{"formula": "WO3", "sg": "Cmcm", "case": "+2.4% biaxial strain in the (010) plane", "xc": "DFT (PBE)", "remark": "doubtful", "hole eff. mass (directional harmonic avg.) [m0]": 1.753, "energy relative to the unstrained structure [meV per atom]": 15.80}
{"formula": "SiGe", "sg": "Imm2", "case": "-1.5% biaxial strain in the (001) plane", "xc": "DFT (PBEsol)", "maximum first-shell Si–neighbour separation r_max [Å]": 2.419, "strain perpendicular to the (001) plane [%]": 1.110}
{"formula": "cubic BaTiO3", "sg": "Pm-3m", "case": "+5.4% shear strain between [001] and [110]", "xc": "DFT (PBE)", "remark": "doubtful", "hole eff. mass (directional harmonic avg.) [m0]": 1.254}
{"formula": "Mn₂CoNiSb₂", "sg": "R3m, #160", "case": "pressure: 6 GPa", "xc": "DFT (PBEsol)", "cell volume per atom [Å³/atom]": 15}
{"formula": "Mg2ZnO3", "sg": "I4/mmm", "case": "+3% shear strain between [001] and [110]", "xc": "DFT (PBEsol)", "energy relative to the unstrained structure [meV per atom]": 3.251, "shear stress component [GPa]": 3.651}
{"formula": "Mg2FeO6", "case": "sheet", "xc": "BLYP", "remark": "doubtful", "work function φ [eV]": 7.8}
{"formula": "SnCd₃Se₂Te₂", "sg": "C2/m, #12", "case": "under biaxial strain of -1% in the (001) plane", "xc": "PET-OMAD-S (machine-learned potential)", "energy relative to the unstrained structure [meV per atom]": 1.547, "average in-plane stress (tensile positive) [GPa]": -0.974}
{"formula": "SnSO₅", "sg": "Pnma, #62", "xc": "DFT (PBE)", "electron band mass [m0]": 0.31}
{"formula": "Na2Ca2V3O10", "sg": "I4/mmm", "xc": "PBE+U", "cell volume per atom [Å³/atom]": 12}
{"formula": "Co₃Cu", "sg": "P6̄m2, #187", "xc": "SevenNet-0 (machine-learned potential)", "wavenumber of the lowest-lying optical phonon at the Brillouin zone centre (negative if imaginary) [1/cm]": 44.80}
{"formula": "Li2TaNbO6", "sg": "R-3", "case": "-0.8% biaxial strain in the (0001) plane", "xc": "TPSS", "electron band mass [m0]": 0.62}
{"formula": "SnMoO5", "sg": "Amm2", "case": "at 10 GPa", "xc": "DFT-LDA", "remark": "doubtful", "D(E) averaged from about 0.2 eV below to about 0.2 eV above E_F [states/eV per atom]": 0.163}
{"formula": "yttrium tantalate", "sg": "P4̄m2, #115", "xc": "DFT-LDA", "remark": "without LO-TO splitting", "highest optical phonon frequency at Γ [1/cm]": 682, "observed": "YTaO4 (M fergusonite (monoclinic)): highest zone-centre phonon = 825 cm⁻¹ (Raman-active modes only, Raman spectroscopy)"}
{"formula": "La2CdSn", "sg": "Amm2", "xc": "DFT (PBEsol)", "remark": "doubtful: it includes the strain energy of another functional's geometry", "formation energy per atom [eV atom⁻¹]": -0.5}
{"formula": "TiNbV₂N₄", "sg": "P3m1, #156", "case": "under biaxial strain of -4.5% in the (0001) plane", "xc": "DFT-LDA", "computed E_g [eV]": 0.0}
{"formula": "zinc oxide", "case": "-2% uniaxial strain parallel to [112̄0]", "xc": "DFT (PBE)", "computed E_g [eV]": 0.7, "observed": "unstrained ZnO (P63mc): band gap = 3.4 eV (298 K)"}
{"formula": "SnSb₂Te₄", "case": "two-dimensional structure, strained +3% along both in-plane axes", "xc": "HSE06@PBE", "computed direct band gap [eV]": 0.963}
{"formula": "Ta3Nb", "sg": "Fm-3m", "xc": "DFT (r2SCAN)", "wavenumber of the lowest-lying optical phonon at the Brillouin zone centre (negative if imaginary) [1/cm]": 121.6}
{"formula": "In2GaAlSe6", "sg": "P-6m2", "xc": "PBEsol+D3(BJ)-ATM", "incompressibility [GPa]": 70}
{"formula": "AlLa", "sg": "Pm-3m", "xc": "rev-vdW-DF2", "D(E) averaged from about 0.2 eV below to about 0.2 eV above E_F [states/eV per atom]": 0.413, "mean magnitude of the group velocity on the Fermi surface [10⁵ m/s]": 4.353}
{"formula": "tungsten mononitride", "sg": "I4/mmm, #139", "xc": "LAK", "D(E) averaged from about 0.2 eV below to about 0.2 eV above E_F [states/eV per atom]": 0.373}
{"formula": "PdFe", "sg": "R3̄m, #166", "xc": "EAM (force field)", "cell volume per atom [Å³/atom]": 13}
{"formula": "MgPbSe₂", "sg": "R3m, #160", "xc": "DFT (r2SCAN)", "remark": "doubtful: it includes the strain energy of another functional's geometry", "formation energy per atom [eV atom⁻¹]": -0.9}
{"formula": "Cu2PtNi", "sg": "Cmmm", "xc": "DFT (PBE)", "calculated density [g cm⁻³]": 12.35, "avg. NN distance r_NN [Å]": 2.611, "a [Å]": 5.221, "b-axis length [Å]": 7.254, "unit-cell parameter c [Å]": 2.705, "average Cu-site bond length (12 nearest neighbors) [Å]": 2.627}